Computed values

HSE06 ΔSCF on r²SCAN+rVV10 geometries gives an O atom (bonded to C and Si; one of 2 alike) of gaseous dimethoxydimethylsilane (SiMe2(OMe)2) (in the isolated-molecule limit) a core-level O 1s binding energy (from the vacuum level, calibrated to one measured line) of 537.68 eV and a core-level O 1s binding-energy shift (relative to O bonded to 2 H in gaseous H2O) of -2.22 eV.

HSE06 hybrid DFT gives a Zn substitutional on Al (Zn_Al) in α-Al2O3 (R-3c, No. 167) (charge +1, spin 1, about C3 symmetry, nucleus: O with 3 Al at 1.90 to 1.99 Å and 1 Zn at 2.08 Å, with the most spin, mean of 3 alike) an isotropic ¹⁷O hyperfine coupling a of -15.8 MHz, an axial ¹⁷O hyperfine coupling b (A∥ = a + 2b) of -29.3 MHz, a quadrupole coupling eQVzz/h of ¹⁷O of -6.49 MHz, a field-gradient asymmetry η of 0.42, a net spin on the atom (in its Voronoi cell) of 0.355 electrons and a net s spin on the atom (in its PAW sphere) of 0.007 electrons.

ωB97X-D3(BJ) predicts that gaseous SiMe(NCO)⁺ (doublet, cation of: (isocyanato)(methyl)silicon) has a Hirshfeld charge on the Si atom of 0.75 e, a Hirshfeld charge on the methyl ligand of 0.17 e, a Hirshfeld charge on the isocyanato ligand of 0.07 e, a Hirshfeld spin population on the Si atom of 0.68, a Hirshfeld spin population on the methyl ligand of 0.20 and a Hirshfeld spin population on the isocyanato ligand of 0.13.

r²SCAN ΔSCF gives an O atom (of a hydroxyl; neighbours Zn at 2.08 Å (which has 5 O), Zn at 2.15 Å (5 O), In at 2.32 Å (6 O); H at 0.966 Å; 0.97 Å from the defect) at interstitial H (charge +1; as a hydroxyl; nearest metals Zn at 2.5 Å, Zn at 2.5 Å, Zn at 2.5 Å, In at 2.6 Å and Zn at 3.1 Å) in amorphous In-Ga-Zn-O (In:Ga:Zn = 1:3:6) (remark: a learned potential made the glass; without the cell's charged background, about 0.2 eV higher per unit of positive charge) a core-level O 1s binding-energy shift (relative to its element's mean in the defect-free film) of 1.20 eV.

LAK on r²SCAN geometries gives an O atom (bonded to 1 In and 2 Ga; 2.74 Å from the defect) at an O vacancy holding two H (charge +2; as one H on metal and a hydroxyl; the missing O was bonded to 1 In and 2 Ga; nearest metals In at 1.8 Å, Ga at 1.8 Å, Ga at 2.7 Å, Ga at 2.9 Å and Ga at 3.5 Å) in amorphous ternary oxide containing indium and gallium in a mole ratio of 3 to 1 (remark: such values missed their lab check; a learned potential made the glass) a quadrupole coupling C_Q of ¹⁷O of 4.59 MHz.

LAK on r²SCAN geometries gives an O atom (bonded to 2 In and 2 Ga at 1.88 to 2.63 Å) in amorphous In-Ga-Zn-O (In:Ga:Zn = 4:1:1) (pristine, quenched model 2) (remark: such values missed their lab check; a learned potential made the glass) a quadrupole coupling C_Q of ¹⁷O of 3.89 MHz.

HSE06 hybrid DFT predicts that Tm-doped monoclinic HfO2 (P21/c) with Tm on 12.5% of cation sites and charge-compensating vacancies on 3.12% of O sites (σ = 0, single SQS configuration, Hf28Tm4O62) (remark: not checked against measurements) has a shortest edge of the pseudocubic cell of 5.169 Å, a middle edge of the pseudocubic cell of 5.194 Å and a longest edge of the pseudocubic cell of 5.324 Å.

LAK on r²SCAN geometries gives an O atom (bonded to 2 In and 1 Zn; 3.90 Å from the defect) at an O vacancy holding two H (charge +2; as one H on metal and a hydroxyl; the missing O was bonded to 1 In and 3 Zn; nearest metals Zn at 1.9 Å, Zn at 2.0 Å, Zn at 2.4 Å, In at 2.6 Å and Ga at 3.1 Å) in amorphous In-Ga-Zn oxide (In:Ga:Zn = 1:1:4) (remark: such values missed their lab check; a learned potential made the glass) a quadrupole coupling C_Q of ¹⁷O of 4.35 MHz.

ωB97X-D3(BJ) predicts that gaseous HSCH2CH2SH⁻ (doublet, in loosely held pieces, anion of: 1,2-ethanedithiol) (remark: the ion is at best metastable) has a shortest C-S distance of 1.841 Å, a shortest S-H distance of 1.342 Å, a shortest C-H distance of 1.084 Å and a C-C distance of 1.476 Å.

ωB97M-V/C-PCM//B3LYP-D4 gives the breaking of the Si–N bond by an aqueous OH⁻ ion in a Si(OSiH3)3-NHSiH3 cluster representing silicon oxynitride (plus 3 explicit H2O, etchant conc. 1 M, proceeding associatively) (remark: this method missed its lab check; in ωB97M-V/SMD it lies below a neighboring minimum, so is no barrier from that side) a Gibbs energy of the third transition state relative to the separated reactants (Si-N breaks and H transfer, 25 °C) of 17.4 kJ/mol.

r2SCAN meta-GGA predicts that Ir at an interstitial site (Ir_i) in alpha-quartz SiO2 (spin-polarized, total moment 0 μB at charge state -1 and 1 μB at charge state -2, not the lowest-energy structure but a metastable one at charge state -2) (remark: one vibration describes it poorly; one charge would lose its carrier to a band; from an extrapolated curve; such values missed their lab check) has a Huang Rhys factor (charge -2, from the geometry of charge -1) of 100.

r2SCAN meta-GGA gives an O atom (bonded to 1 In, 1 Ga and 1 Zn; 3.34 Å from the defect) at interstitial H (charge -1; as a hydroxyl; nearest metals In at 2.7 Å, In at 2.8 Å, In at 2.8 Å, Ga at 2.8 Å and Ga at 2.9 Å) in amorphous InGaZnO4 of low density (4.75 g/cm³) (remark: such values missed their lab check; a learned potential made the glass; it may ionize in a larger cell; metals trap two of the electrons, and in HSE06 such forms are almost never as stable as charge +1; includes a lasting rearrangement of the glass) a quadrupole coupling C_Q of ¹⁷O of 3.03 MHz and a field-gradient asymmetry η of 0.80.